First-principles data

| formula | system | method | radial distance R of the 3 nearest Zn atoms from P [Å] | P–Zn stretching force constant for the 3 nearest Zn neighbors [eV/Å²] | 4th shortest P–Zn interatomic distance [Å] | P–Zn stretching force constant for the 4th nearest Zn atom [eV/Å²] |
|---|---|---|---|---|---|---|
| B4 ZnO | oxygen-site phosphorus (PO), charge state -1 | DFT-r2SCAN | 2.20 | 9.9 | 2.21 | 9.3 |